DFT results

r2SCAN ΔSCF on HSE06 geometries gives an added O atom (bonded to 1 Ga at 1.88 Å and 2 In at 2.15 to 2.16 Å; 6.4 Å into the amorphous InGaZnO4 from the interface) at interstitial O (charge -2; 6.4 Å into the amorphous InGaZnO4 from the interface) in a stack of amorphous Al2O3 on amorphous InGaZnO4 (remark: atoms' shifts narrowly missed their lab check; one small model of the interface; includes a wider rearrangement of the stack) an O 1s core-level shift with respect to the mean binding energy in the interior of a-InGaZnO4 without the defect of -1.30 eV.

r2SCAN ΔSCF gives an O atom (neighbours In at 2.06 Å (which has 6 O), In at 2.11 Å (6 O), In at 2.20 Å (6 O), In at 2.27 Å (5 O)) in a-InGaO (In:Ga = 3:1) (undefected host, quenched structure no. 5) (remark: not checked against measurements; a learned potential made the glass) a core-electron binding energy shift ΔCEBE of O 1s from the O mean in the defect-free film of 0.22 eV.

r2SCAN ΔSCF on r2SCAN+rVV10 geometries gives an O atom (in MoO2; bonded to Mo) of the adsorbed product of the step MoO2Cl* → MoO2* + Cl* (earlier: MoO2Cl2 dissociates at its bond to Cl) on unpassivated germanium (100) in the p(2×2) tilted-dimer structure (surface coverage 0.78 nm⁻²) (remark: not checked against measurements; the product may have lower forms; less sure, as electrons probably drifted into a level that the hole pulls down) an O 1s BE shift (reference: O attached to Mo in MoO2Cl2 vapor) of -3.55 eV and a final-state component ΔE_final of the O 1s shift from O bonded to Mo in MoO2Cl2 gas of -2.44 eV.

r2SCAN ΔSCF on HSE06 geometries gives an O atom (bonded to 1 Al at 1.88 Å, 1 Ga at 1.90 Å and 2 Zn at 2.01 to 2.06 Å; 0.2 Å into the amorphous Al2O3 from the interface) in a stack of amorphous Al2O3 on amorphous InGaZn4O7 (remark: atoms' shifts narrowly missed their lab check; one small model of the interface) an oxygen 1s binding energy minus its average over the interior of the amorphous Al2O3 layer of 0.37 eV.

r2SCAN ΔSCF gives an O atom (neighbours Ga at 1.77 Å (which has 4 O), Ga at 1.78 Å (4 O); 3.11 Å from the defect) at interstitial H (charge -1; as H on metal; nearest metals Ga at 1.5 Å, In at 2.5 Å, Ga at 2.8 Å, Ga at 2.9 Å and Ga at 3.2 Å) in a-InGaO (In:Ga = 1:5) (remark: not checked against measurements; a learned potential made the glass; usually not the lowest form at this charge; without the cell's charged background, about 0.2 eV higher per unit of positive charge) a core-electron binding energy shift ΔCEBE of O 1s from the O mean in the defect-free film of -0.53 eV.

HSE06 ΔSCF on r2SCAN geometries predicts that an O atom (neighbours Ga at 1.87 Å (which has 4 O), Ga at 1.95 Å (5 O), Ga at 1.98 Å (4 O); 2.55 Å from the defect) at an O vacancy holding one H (charge -1; as H on metal; the missing O was bonded to 3 Ga; nearest metals Ga at 1.6 Å, Ga at 1.7 Å, Ga at 2.2 Å, Ga at 3.2 Å and Ga at 3.3 Å) in a-GaZnO (Ga:Zn = 5:1) (remark: not checked against measurements; a learned potential made the glass; metals trap two of the electrons; without the cell's charged background, about 0.2 eV higher per unit of positive charge) has a core-electron binding energy shift ΔCEBE of O 1s from the O mean in the defect-free film of -0.27 eV.

LAK ΔSCF on r2SCAN geometries gives an O atom (bonded to 3 Hf at 1.99 to 2.31 Å; 2.7 Å from the defect's centre; 4.0 Å into the amorphous HfO2 from the electrode's outer plane) at interstitial O (1.9 Å into the amorphous HfO2 from the electrode's outer plane) in a stack of amorphous HfO2 between TiN(001) electrodes (remark: atoms' shifts narrowly missed their lab check; one small model of the interface; the stack has a lower, rebuilt form; includes a wider rearrangement of the stack; atoms move off their sites; the shift's zero is unsure by a few tenths of an eV) an O 1s core-level shift (CLS) referenced to the average binding energy 3 to 5.5 Å from the metal in amorphous HfO2 with the defect absent of -0.70 eV.

HSE06 ΔSCF predicts that an O atom (bonded to 3 Al at 1.71 to 1.89 Å; 1.8 Å into the amorphous Al2O3 from the interface) in a stack of Ga-terminated GaSb(001)/Al2O3 heterostructure (remark: atoms' shifts narrowly missed their lab check; one small model of the interface) has an oxygen 1s binding energy minus its average over the interior of the amorphous Al2O3 layer of -0.97 eV.